Q: What does DFT-HSE06 give for interstitial Cu in wurtzite GaN (space group P63mc) (charge +1)?
A: The on-site force constant of Cu (softest direction) is 6.8 eV/Å², the on-site force constant of Cu (intermediate direction) is 12.0 eV/Å² and the on-site force constant of Cu (stiffest direction) is 12.0 eV/Å².

Task: estimate the DFT-HSE06 result for Cu on Ga's site in beta-Ga2O3 (space group C2/m) (octahedral Ga site, neutral, 2 unpaired electrons).
Answer: on-site force constant of Cu (softest direction) 15.9 eV/Å², on-site force constant of Cu (intermediate direction) 20.6 eV/Å² and on-site force constant of Cu (stiffest direction) 20.6 eV/Å²

Task: estimate the DFT-PBEsol result for Cu on B's site in cubic BAs (space group F-43m) (charge -2).
Answer: on-site force constant of Cu (in any direction) 14.3 eV/Å²

Task: estimate the DFT-HSE06 result for a Cu atom occupying an In lattice site in zinc-blende InP (charge -2).
Answer: on-site force constant of Cu (in any direction) 4.5 eV/Å²

Task: estimate the DFT-HSE06 result for a Cu interstitial defect in β-SiC (charge +1).
Answer: on-site force constant of Cu (in any direction) 15.7 eV/Å²

Q: What does DFT-HSE06 give for a Cu interstitial defect in diamond (C) (charge +1) (remark: from a small supercell, whose images affect the defect strongly)?
A: The on-site force constant of Cu (in any direction) is 34.9 eV/Å².

Task: estimate the DFT-r2SCAN result for a Cu interstitial defect in c-BN (charge -1).
Answer: on-site force constant of Cu (softest direction) 22.1 eV/Å², on-site force constant of Cu (intermediate direction) 24.3 eV/Å² and on-site force constant of Cu (stiffest direction) 43.5 eV/Å²

Task: estimate the DFT-PBEsol result for a Cu interstitial defect in Si-I (charge +1).
Answer: on-site force constant of Cu (in any direction) 2.7 eV/Å²